Calculated properties

Formula  Space group  System  observed  Theory  Result
WMoCuAl5 intermetallic  P4/mmm, tetragonal  Zn atom occupying an Al lattice site (next to 8 Al and 4 W), 1 out of 20  -  PBEsol  a-axis length 3.751 Å; c-axis lattice parameter 8.205 Å; average bond length at the dopant site (12 nearest neighbors) 2.778 Å; relative change in mean atomic volume -0.189 %
scandium aluminate  R32, rhombohedral  -  -  PBE  a-axis length 5.111 Å; c-axis lattice parameter 13.71 Å
YScInN3 (yttrium scandium indium nitride)  I4mm, tetragonal  -  -  r2SCAN  a-axis length 3.333 Å; c-axis lattice parameter 14.06 Å; ρ_calc 6.178 g/cc; average nearest-neighbor distance ⟨d_NN⟩ 2.275 Å; minimum distance between any two atoms 2.253 Å
Cd3S2Se  P3m1, trigonal  Cl atom occupying a Se lattice site (site 2 of 2), 16.7% Cl-doped  -  PBEsol  a-axis length 4.190 Å; c-axis lattice parameter 20.64 Å; average bond length at the dopant site (4 nearest neighbors) 2.749 Å; relative change in mean atomic volume 0.958 %
ordered SnS1.5Se0.5  Pmc2_1, orthorhombic  -  -  PBE+D3(BJ)  a-axis length 3.706 Å; b-axis lattice constant 6.409 Å; c-axis lattice parameter 11.80 Å; ρ_calc 4.891 g/cc; average nearest-neighbor distance ⟨d_NN⟩ 2.603 Å; mean interlayer distance 5.898 Å
molybdenum monoarsenide  P6_3/mmc, hexagonal  P atom occupying an As lattice site, 25% P-doped  -  PBEsol  a-axis length 3.276 Å; c-axis lattice parameter 13.26 Å; average bond length at the dopant site (6 nearest neighbors) 2.443 Å; relative change in mean atomic volume -2.844 %
TaMoS4 (tantalum molybdenum sulfide)  P-3m1, trigonal  -  -  PBE+D3(BJ)  a-axis length 3.226 Å; c-axis lattice parameter 24.01 Å
Sc4GaAl3N8 (scandium gallium aluminum nitride)  Pm, monoclinic  -  -  PBEsol  a-axis length 6.066 Å; b-axis lattice constant 3.052 Å; c-axis lattice parameter 9.144 Å
Ga3AsSb2  I-4m2, tetragonal  Se atom occupying an As lattice site, 20% Se-doped  -  PBEsol  a-axis length 4.247 Å; c-axis lattice parameter 17.86 Å; average bond length at the dopant site (4 nearest neighbors) 2.616 Å; relative change in mean atomic volume 1.240 %
cobalt disilicide  -  (110) slab, ca. 11 Å thick  -  PBEsol  a-axis length 3.766 Å; b-axis lattice constant 5.327 Å; average nearest-neighbor distance ⟨d_NN⟩ 2.288 Å; vertical distance between the top and bottom atoms 9.408 Å
LaSi  Cmcm  Zr substituting for La (15-fold site), 12.5% Zr  -  PBE  a-axis length 4.438 Å; b-axis lattice constant 13.49 Å; c-axis lattice parameter 6.571 Å; average bond length at the dopant site (15 nearest neighbors) 3.372 Å; relative change in mean atomic volume -4.012 %
Sn2GeSiO8  Pm, monoclinic  Al atom occupying a Sn lattice site (site 2 of 2), 25% Al-doped  -  PBE  a-axis length 4.524 Å; b-axis lattice constant 2.983 Å; c-axis lattice parameter 9.178 Å; average bond length at the dopant site (6 nearest neighbors) 1.938 Å; relative change in mean atomic volume -3.168 %
ZrHfSiO6  P2  -  -  LDA  a-axis length 5.697 Å; b-axis lattice constant 6.353 Å; c-axis lattice parameter 5.662 Å; ρ_calc 3.574 g/cc; average nearest-neighbor distance ⟨d_NN⟩ 1.757 Å; mean interatomic distance between zirconium and its 4 nearest neighbouring atoms 1.942 Å
InAlPAs  R3m, rhombohedral  Zn atom occupying an In lattice site, 1 out of 7  -  LDA  a-axis length 4.001 Å; c-axis lattice parameter 19.98 Å; average bond length at the dopant site (4 nearest neighbors) 2.373 Å; relative change in mean atomic volume -2.109 %
A15 Mo3Si  Pm-3n  W substituting for Mo, 16.7% W  -  PBEsol  a-axis length 4.870 Å; average bond length at the dopant site (14 nearest neighbors) 2.828 Å; relative change in mean atomic volume 0.433 %
3R-tantalum diselenide  -  -  a = 3.437 Å (3R), density = 8.6 g/cm³ (3R)  PBE+D3(BJ)  a-axis length 3.425 Å; c-axis lattice parameter 18.80 Å; ρ_calc 8.843 g/cc; average nearest-neighbor distance ⟨d_NN⟩ 2.595 Å; mean interlayer distance 6.266 Å